{"compound": "monoclinic HfO2", "space_group": "P21/c", "system": "C on O's site next to Si on Hf's site, charge -2, at a 4-fold site of O, C1 symmetry", "method": "PBEsol at r2SCAN's lattice", "average distance between the defect Si atom and 2 neighboring O atoms [Å]": 1.696, "carbon–silicon bond distance in the defect center [Å]": 1.843}